DFT results

DFT (r2SCAN) gives CuRhYGe2 in I-4m2 a formation energy from the elements of -0.7 eV per atom. r2SCAN+U gives Cu2LiF5 in Cmcm a formation energy from the elements of -2.2 eV per atom. r2SCAN+rVV10 predicts that MnNb2Te6 in C2/m has a formation energy from the elements of -0.5 eV per atom. DFT (r2SCAN) predicts that TcTl2ClF5 in I4mm has a formation energy from the elements of -2.1 eV per atom. DFT (r2SCAN) predicts that Zn2Rh3Ru in P4/mmm has a formation energy from the elements of -0.2 eV per atom. DFT (r2SCAN) gives AgY4 in I4/m a formation energy from the elements of -0.1 eV per atom. DFT (r2SCAN) predicts that ZnNi5Fe2 in I4/mmm has a formation energy from the elements of -0.1 eV per atom. r2SCAN+U gives Fe3TiSn2P6O24 in R3 a formation energy from the elements of -2.3 eV per atom. DFT (r2SCAN) predicts that CuZn7 in Fm-3m has a formation energy from the elements of 0.0 eV per atom. DFT (r2SCAN) gives AuPt2Mg in P4/mmm a formation energy from the elements of -0.6 eV per atom. r2SCAN+rVV10 predicts that Tl2PbHg2Se4 in C2/m has a formation energy from the elements of -0.4 eV per atom. DFT (r2SCAN) gives RhMgCa2Ba in P4/mmm a formation energy from the elements of -0.2 eV per atom. DFT (r2SCAN) gives Pt2NiAl in Fm-3m a formation energy from the elements of -0.6 eV per atom. DFT (r2SCAN) predicts that AlSrNaF6 in Pna21 has a formation energy from the elements of -3.8 eV per atom. DFT (r2SCAN) predicts that Cu8Sc3Y in P3m1 has a formation energy from the elements of -0.2 eV per atom. r2SCAN+rVV10 gives Ag2ScSn3Te6 in C2/m a formation energy from the elements of -0.4 eV per atom. DFT (r2SCAN) predicts that Y4As3P in Cmmm has a formation energy from the elements of -1.8 eV per atom. r2SCAN+rVV10 predicts that NpCdK2S4 in P2/m has a formation energy from the elements of -1.5 eV per atom. DFT (r2SCAN) predicts that BaCoIrAs2 in I-4m2 has a formation energy from the elements of -0.7 eV per atom. DFT (r2SCAN) predicts that WHf2Si2 in P4/mbm has a formation energy from the elements of -0.7 eV per atom. r2SCAN+rVV10 gives SnRbCsTe3 in P-1 a formation energy from the elements of -0.9 eV per atom. DFT (r2SCAN) predicts that RuGe in Pnma has a formation energy from the elements of -0.2 eV per atom. DFT (r2SCAN) predicts that LaCa2SrS4 in P2/m has a formation energy from the elements of -2.4 eV per atom. DFT (r2SCAN) gives Al3Ca7N2 in Cmmm a formation energy from the elements of -0.6 eV per atom.